A rubidium self-interstitial in I5Rb3Tl2 (C2/m, no. 12) (in the growth that favours it most) was studied in r²SCAN+rVV10 with HSE06 band edges (remark: further charges may be stable), where its E_form (E_F at midgap) equals 1.17 eV.